First-principles data

Compound & System & Functional & Remark & O 1s core-electron binding energy (CEBE) from the adsorbate-free substrate's vacuum level on a scale anchored to one measured line [eV] & ΔE$_{B}$(O 1s) relative to the substrate line [eV] \\
\hline
(101)-oriented α-cristobalite SiO$_{2}$ with a single-silanol surface concentration of 4.9 × 10¹⁴ cm⁻² & O atom (in C2H7O2Si; bonded to H and O; accepting an H bond from O, donating an H bond to O) of the adsorbed product of the step O-SiMe2(NMe2)* + H2O2 → O-SiMe2(OOH)* + HNMe2 (earlier: SiMe2(NMe2)2 binds at O-H and loses NMe2 as HNMe2), coverage = 0.61/nm2 & HSE06 ΔSCF on r2SCAN+rVV10 geometries & its lab check passed, but had no case like this; the product may have lower forms; less sure, as electrons probably drifted into a level that the hole pulls down & 539.38 & 1.43 \\